First-principles data

## La-doped m-HfO₂ (P21/c), 6.25 cat% La, with 1.56% compensating O vacancies, clamped to the polar phase's (111) plane at +3% biaxial strain, in its own lowest orientation, one quasi-random Hf30La2O63 cell
HSE06 on r2SCAN+rVV10 geometries results
remark: not checked against measurements
highest occupied level relative to that of the polar Pca2_1 film, aligned at the anions: -0.05 eV
CBM position referenced to the CBM of the polar Pca21 film, using anion alignment: 0.01 eV

## amorphous oxide with a metal composition of In:Ga:Zn = 3:2:1, O atom (bonded to 3 In and 1 Zn; to 3 In without the defect; 2.27 Å from the defect) at interstitial H (charge -1; as a hydroxyl; nearest metals Zn at 2.4 Å, Zn at 2.6 Å, Ga at 2.7 Å, In at 2.7 Å and In at 3.0 Å)
HSE06 on r2SCAN geometries results
remark: such values missed their lab check; a learned potential made the glass; metals trap two of the electrons, and in HSE06 such forms are almost never as stable as charge +1; includes a lasting rearrangement of the glass; the sign means little, as η is near 1
¹⁷O quadrupolar coupling constant C_Q: 2.12 MHz